Formula, Case, Functional, Remark, Result
Mn in place of one Ta atom 2.2 Å below the Ta(110) surface, -, rev-vdW-DF2, this method missed its lab check on pure metals; a lower magnetic state may have been missed, "substitution energy (Mn taken from a free Mn atom, Ta returned to solid Ta) -3.87 eV"
Sn in place of one Co atom in the top plane of the ferromagnetic Co(0001) surface, -, RPBE on rescaled rev-vdW-DF2 geometries, the same calculation in rev-vdW-DF2 missed its lab check on pure metals, "substitution energy (Sn taken from solid α-Sn, Co returned to ferromagnetic solid Co) -1.05 eV; segregation energy (from the like site 4.0 Å deep, negative if this site is favored) -1.91 eV"
Cl in place of one Nb atom 1.2 Å below the Si-terminated NbSi2(10-12) surface, Cl relaxes off the site, BEEF-vdW on rescaled rev-vdW-DF2 geometries, "the same calculation in rev-vdW-DF2 missed its lab check on pure metals; a host atom moved far off its site; metastable, as the impurity lies lower away from the site", "substitution energy (Cl taken from gaseous HCl minus ½ H2, Nb returned to solid Nb) 1.89 eV; segregation energy (from the like site 4.1 Å deep, negative if this site is favored) -4.08 eV"
single C_Si defect in the first atomic layer of Co/Si-terminated CoSi2(110), relaxed C position: off-site, RPBE on rescaled rev-vdW-DF2 geometries, the same calculation in rev-vdW-DF2 missed its lab check on pure metals, "substitution energy (C taken from gaseous CH4 minus 2 H2, Si returned to solid Si) 3.64 eV; segregation energy (from the like site 3.8 Å deep, negative if this site is favored) -0.45 eV"
N in place of one Ir atom 4.4 Å below the Al/Ir-terminated IrAl(110) surface, N relaxes off the site, BEEF-vdW on rescaled rev-vdW-DF2 geometries, the same calculation in rev-vdW-DF2 missed its lab check on pure metals, "substitution energy (N taken from gaseous NH3 minus 3/2 H2, Ir returned to solid Ir) 3.94 eV"
Br in place of one W atom 4.6 Å below the W(100) surface, -, rev-vdW-DF2, "this method missed its lab check on pure metals; run without spin, though it may be magnetic", "substitution energy (Br taken from gaseous HBr minus ½ H2, W returned to solid W) 5.18 eV"
Mo at an Zr site in a-Ni50Zr50, mean value over the sites sampled, PBEsol on r²SCAN geometries, not checked against measurements; a learned potential made the glass; only 2 sites gave a value, substitution energy (against bulk Mo and bulk Zr) 0.81 eV
I substituting for one Rh atom at a depth of 0.2 Å in Al/Rh-terminated RhAl(110), relaxed I position: off-site, BEEF-vdW on rescaled rev-vdW-DF2 geometries, the same calculation in rev-vdW-DF2 missed its lab check on pure metals, "substitution energy (I taken from gaseous HI minus ½ H2, Rh returned to solid Rh) 0.01 eV; segregation energy (from the like site 4.3 Å deep, negative if this site is favored) -7.05 eV"